## Mo4TeS3Se4, sheet
SevenNet-l3i5 (machine-learned potential) results
energy of mixing from MoSSe and MoTeSe as such sheets: 11.90 meV/atom

## Mo2TeSSe2, 2D sheet
SevenNet-l3i5 (machine-learned potential) results
energy of mixing from MoSSe and MoTeSe as such sheets: 15.63 meV/atom